According to r2SCAN+U, NaUO2Br2 [Amm2] has an average QTAIM charge of Na of 0.89 e, an average QTAIM charge of U of 2.81 e, an average QTAIM charge of O of -1.11 e and an average QTAIM charge of Br of -0.74 e.

At the r2SCAN level, EuBi2O4I [P4/mmm] shows an average QTAIM charge of Eu of 2.12 e, an average QTAIM charge of Bi of 1.83 e, an average QTAIM charge of O of -1.28 e and an average QTAIM charge of I of -0.64 e.

According to r2SCAN, intermetallic CaPdAuGa₂ [I4̄m2] has an average QTAIM charge of Ca of 1.47 e, an average QTAIM charge of Pd of -0.73 e, an average QTAIM charge of Au of -1.00 e and an average QTAIM charge of Ga of 0.13 e.

According to r2SCAN, Ti3Al5 [P4/mmm] has an average QTAIM charge of Ti of 0.80 e and an average QTAIM charge of Al of -0.48 e.

At the r2SCAN+rVV10 level, potassium actinium titanium sulfide (KAcTiS₄) [P2₁/m] shows an average QTAIM charge of K of 0.85 e, an average QTAIM charge of Ac of 2.09 e, an average QTAIM charge of Ti of 1.77 e and an average QTAIM charge of S of -1.18 e.

According to r2SCAN, intermetallic Sc₁₁Zn₄Al₉ [Cmmm] has an average QTAIM charge of Sc of 1.35 e, an average QTAIM charge of Zn of -1.59 e and an average QTAIM charge of Al of -0.94 e.

According to r2SCAN, intermetallic SrNiIn [C2/m] has an average QTAIM charge of Sr of 1.31 e, an average QTAIM charge of Ni of -0.74 e and an average QTAIM charge of In of -0.58 e.

At the r2SCAN level, Sr8RhAgAu2 [P2/m] shows an average QTAIM charge of Sr of 1.13 e, an average QTAIM charge of Rh of -2.76 e, an average QTAIM charge of Ag of -1.93 e and an average QTAIM charge of Au of -2.18 e.

At the r2SCAN level, intermetallic Mg₄Ag₃Ga₂ [C2/m] shows an average QTAIM charge of Mg of 1.54 e, an average QTAIM charge of Ag of -1.23 e and an average QTAIM charge of Ga of -1.24 e.

At the r2SCAN level, intermetallic TiAg₄Zn₅ [P4/mmm] shows an average QTAIM charge of Ti of 1.04 e, an average QTAIM charge of Ag of -0.27 e and an average QTAIM charge of Zn of 0.01 e.

At the r2SCAN level, chromium rhodium boride (Cr₃RhB₃) [Cmcm] shows an average QTAIM charge of Cr of 0.92 e, an average QTAIM charge of Rh of -0.76 e and an average QTAIM charge of B of -0.67 e.

At the r2SCAN level, CaNiGeSi₂ [I4mm] shows an average QTAIM charge of Ca of 1.39 e, an average QTAIM charge of Ni of -0.83 e, an average QTAIM charge of Ge of -0.64 e and an average QTAIM charge of Si of 0.05 e.

According to r2SCAN+rVV10, cesium indium selenide (Cs₃InSe₃) [C2/m] has an average QTAIM charge of Cs of 0.78 e, an average QTAIM charge of In of 1.07 e and an average QTAIM charge of Se of -1.14 e.

According to r2SCAN, intermetallic InGa₄ [Fmmm] has an average QTAIM charge of In of 0.13 e and an average QTAIM charge of Ga of -0.03 e.

At the r2SCAN level, barium calcium rhenium nitride (Ba₂CaRe₂N₆) [C2/m] shows an average QTAIM charge of Ba of 1.54 e, an average QTAIM charge of Ca of 1.58 e, an average QTAIM charge of Re of 1.71 e and an average QTAIM charge of N of -1.35 e.

At the r2SCAN level, rubidium iridium oxide (Rb₄IrO₄) [I4/m] shows an average QTAIM charge of Rb of 0.82 e, an average QTAIM charge of Ir of 1.32 e and an average QTAIM charge of O of -1.16 e.

At the r2SCAN+rVV10 level, potassium gallium arsenide (K₂GaAs₂) [P2₁/c] shows an average QTAIM charge of K of 0.78 e, an average QTAIM charge of Ga of 0.42 e and an average QTAIM charge of As of -0.99 e.

At the r2SCAN+rVV10 level, Cs2LiInCl6 [R-3m] shows an average QTAIM charge of Cs of 0.88 e, an average QTAIM charge of Li of 0.92 e, an average QTAIM charge of In of 1.74 e and an average QTAIM charge of Cl of -0.74 e.

At the r2SCAN level, Y2Ir2Al [Immm] shows an average QTAIM charge of Y of 1.69 e, an average QTAIM charge of Ir of -2.49 e and an average QTAIM charge of Al of 1.60 e.

According to r2SCAN+U, LaMnO3 [Pm-3m] has an average QTAIM charge of La of 2.17 e, an average QTAIM charge of Mn of 1.80 e and an average QTAIM charge of O of -1.32 e.

At the r2SCAN+rVV10 level, thallium europium sulfide (TlEu₂S₃) [P3̄m1] shows an average QTAIM charge of Tl of 0.60 e, an average QTAIM charge of Eu of 1.66 e and an average QTAIM charge of S of -1.31 e.

At the r2SCAN level, intermetallic Sc₄Pt [I4/m] shows an average QTAIM charge of Sc of 0.73 e and an average QTAIM charge of Pt of -2.93 e.

According to r2SCAN+U, ZrV2F8 [C2/m] has an average QTAIM charge of Zr of 2.88 e, an average QTAIM charge of V of 1.66 e and an average QTAIM charge of F of -0.77 e.

At the r2SCAN level, Rb₂Nb(IO₃)₆ [R3̄] shows an average QTAIM charge of Rb of 0.90 e, an average QTAIM charge of Nb of 2.63 e, an average QTAIM charge of I of 2.69 e and an average QTAIM charge of O of -1.14 e.

According to r2SCAN, intermetallic YPt₂Ga [P6₃/mmc] has an average QTAIM charge of Y of 1.83 e, an average QTAIM charge of Pt of -1.20 e and an average QTAIM charge of Ga of 0.57 e.

At the r2SCAN level, barium lanthanum rhodium oxide (Ba₃LaRh₂O₉) [P3̄m1] shows an average QTAIM charge of Ba of 1.59 e, an average QTAIM charge of La of 2.05 e, an average QTAIM charge of Rh of 1.71 e and an average QTAIM charge of O of -1.14 e.

At the r2SCAN+rVV10 level, SrBSe3 [P21/c] shows an average QTAIM charge of Sr of 1.54 e, an average QTAIM charge of B of 0.87 e and an average QTAIM charge of Se of -0.80 e.

At the r2SCAN level, lithium thiogallate [Pna2₁] shows an average QTAIM charge of Li of 0.89 e, an average QTAIM charge of Ga of 1.34 e and an average QTAIM charge of S of -1.12 e.

At the r2SCAN level, manganese titanium sulfide (MnTi₄S₈) [C2/m] shows an average QTAIM charge of Mn of 1.27 e, an average QTAIM charge of Ti of 1.79 e and an average QTAIM charge of S of -1.05 e.

According to r2SCAN+rVV10, KTcBr3 [C2/m] has an average QTAIM charge of K of 0.85 e, an average QTAIM charge of Tc of 0.84 e and an average QTAIM charge of Br of -0.56 e.

At the r2SCAN+U level, Ni5FeO4(BO3)2 [Pmc21] shows an average QTAIM charge of Ni of 1.38 e, an average QTAIM charge of Fe of 1.92 e, an average QTAIM charge of B of 2.41 e and an average QTAIM charge of O of -1.36 e.

According to r2SCAN+rVV10, C₆H₁₀CdN₄O₈S₂ [P2₁/c] has an average QTAIM charge of Cd of 1.41 e, an average QTAIM charge of C of 0.29 e, an average QTAIM charge of O of -1.37 e, an average QTAIM charge of N of -0.82 e, an average QTAIM charge of H of 0.42 e and an average QTAIM charge of S of 3.43 e.